Formula; Space group; System; Method; Remark; Result; expt.
PbSrTiSnO6; P4/mmm; on the lattice of PbSrZrSnO6; DFT (PBEsol); -; hole effective mass (harmonic mean over directions) 1.278 mₑ; -
GeMgO6Ti2; R3; +3% biaxial strain in the (11-20) plane; GLLB-SC; -; hole effective mass (harmonic mean over directions) 3.337 mₑ; -
Hf2O8SnZr; Cmmm; -; DFT (PBE); -; hole effective mass (harmonic mean over directions) 1.933 mₑ; -
CaO2Zn; Cmmm; -; DFT (PBEsol); -; hole effective mass (harmonic mean over directions) 3.708 mₑ; -
B2NP; Pmm2; at 1.5 GPa; mBJ; -; hole effective mass (harmonic mean over directions) 0.527 mₑ; -
C3Si2Sn; Cm; +1.5% biaxial strain in the (001) plane; DFT (PBE); -; "hole effective mass (harmonic mean over directions) 0.439 mₑ; strain energy 7.381 meV/atom; average in-plane stress (tensile positive) 6.185 GPa"; -
AsNa; P212121; -; DFT-LDA; -; hole effective mass (harmonic mean over directions) 0.551 mₑ; -
InN4ScY2; I-4m2; +4.5% biaxial strain in the (001) plane, other dimensions held; PW91; doubtful; hole effective mass (harmonic mean over directions) 0.356 mₑ; -
BaO6PbTi2; I4mm; -; DFT (PBE); doubtful; hole effective mass (harmonic mean over directions) 1.552 mₑ; -
GaInS2; -; two-dimensional crystal, on the lattice of InGaSe2; r2SCAN+rVV10; doubtful; hole effective mass (harmonic mean over directions) 2.219 mₑ; -
O8Si3Zr; P-4m2; -; rSCAN; doubtful; hole effective mass (harmonic mean over directions) 1.871 mₑ; -
Cr2O4Zn; I41/amd; +0.75% biaxial strain in the (001) plane; DFT (PBEsol); -; "hole effective mass (harmonic mean over directions) 2.360 mₑ; highest spin magnetic moment among all atomic sites 2.699 μB; strain energy 0.771 meV/atom; average in-plane stress (tensile positive) 1.903 GPa"; -
Al2LuO6Y; P4/mmm; at 8 GPa; WC; -; hole effective mass (harmonic mean over directions) 0.721 mₑ; -
cotunnite (Cl2Pb); -; +1.5% biaxial strain in the (010) plane; DFT (PBEsol); -; "hole effective mass (harmonic mean over directions) 5.155 mₑ; strain energy 0.757 meV/atom; average in-plane stress (tensile positive) 0.495 GPa"; -
K3LaI6; Fm-3m; -; vdW-DF-cx; doubtful; hole effective mass (harmonic mean over directions) 1.335 mₑ; -
cubic AlLaO3; Pm-3m; -; DFT (PBE); doubtful; hole effective mass (harmonic mean over directions) 0.917 mₑ; -
β-GaSe; -; -1.2% biaxial strain in the (0001) plane; PBEsol+D3(BJ); -; hole effective mass (harmonic mean over directions) 0.230 mₑ; unstrained GaSe (hexagonal, P63/mmc): hole mass 0.8 m_e (in the basal plane)
Na2MgSe2; Ibam; -1.2% uniaxial strain along [001]; DFT-LDA; doubtful; hole effective mass (harmonic mean over directions) 0.525 mₑ; -
K2NbO6Ta; P4/mmm; +5.4% shear strain between [001] and [100]; DFT (PBEsol); doubtful; hole effective mass (harmonic mean over directions) 1.496 mₑ; -
CoFeO6Sb2; R3; -; DFT (PBEsol); doubtful: the gap is so narrow that the bands may be inverted; hole effective mass (harmonic mean over directions) 1.347 mₑ; -
WMo3S8; Imm2; -0.8% biaxial strain in the (010) plane; GFN1-xTB (tight binding); doubtful: it relaxed to a cell whose proportions differ from the given one's by over 8%; "hole effective mass (harmonic mean over directions) 0.997 mₑ; strain energy 1.413 meV/atom; average in-plane stress (tensile positive) -1.637 GPa"; -
GeTe; -; two-dimensional crystal, -1.5% biaxial strain in its plane; RPBE; -; "hole effective mass (harmonic mean over directions) 0.142 mₑ; strain energy 3.332 meV/atom; mean in-plane stress (σxx + σyy)/2 (negative in compression) -0.675 N/m"; -
Al3InO6; Cm; +0.5% biaxial strain in the (001) plane; PW91; -; hole effective mass (harmonic mean over directions) 3.247 mₑ; -
BaO6PbSn2; P4/mmm; +1% uniaxial strain along [001]; WC; doubtful; hole effective mass (harmonic mean over directions) 1.496 mₑ; -
BaCaSn2O6; Fm-3m; -; DFT (PBEsol); doubtful; hole effective mass (harmonic mean over directions) 0.967 mₑ; -
Cd4SeSTe2; Pm; -; r2SCAN meta-GGA; -; hole effective mass (harmonic mean over directions) 0.245 mₑ; -
Ba2N2Zn; I4/mmm; -; DFT (PBEsol); doubtful; hole effective mass (harmonic mean over directions) 0.918 mₑ; -
HfO6Pb2Zr; R3m; -0.8% uniaxial strain along [0001]; GLLB-SC; -; hole effective mass (harmonic mean over directions) 0.922 mₑ; -
Ba3ZrTi2O9; Pmm2; -; DFT (PBE); doubtful; hole effective mass (harmonic mean over directions) 1.321 mₑ; -
AlGa3N8Sc4; Pm; -; DFT-LDA; doubtful; hole effective mass (harmonic mean over directions) 1.669 mₑ; -
ScSbSe3; R3m; -; r2SCAN meta-GGA; -; hole effective mass (harmonic mean over directions) 0.386 mₑ; -
GaAlTe3; Cm; -; WC; doubtful: the gap is so narrow that the bands may be inverted; hole effective mass (harmonic mean over directions) 0.471 mₑ; -